First-principles data

alpha-quartz SiO2 [P3221], substitutional aluminum on the silicon site next to substitutional arsenic on the silicon site, charge -1, spin 1/2, about C1 symmetry, nucleus: O with 1 Si at 1.61 Å and 1 As at 1.85 Å, 1.85 Å from the atom with the most spin / r²SCAN on HSE06 geometries (remark: this charge is never the stable one; in a test radical the isotropic part was over 25% off the all-electron value) / isotropic part of the ¹⁷O hyperfine tensor -147 MHz / b(¹⁷O) in A∥ = a + 2b -37.3 MHz
monoclinic HfO2 [P21/c], substitutional copper on the hafnium site, charge 0, spin 1/2, about C1 symmetry, nucleus: O with 3 Hf at 2.07 to 2.15 Å, 2.66 Å from the atom with the most spin / PBEsol on HSE06 geometries (remark: a lower, rearranged state exists) / isotropic part of the ¹⁷O hyperfine tensor -3.72 MHz / b(¹⁷O) in A∥ = a + 2b -6.75 MHz / oxygen-17 quadrupole coupling constant (QCC) 0.99 MHz / net spin within the atom's Voronoi cell 0.042 electrons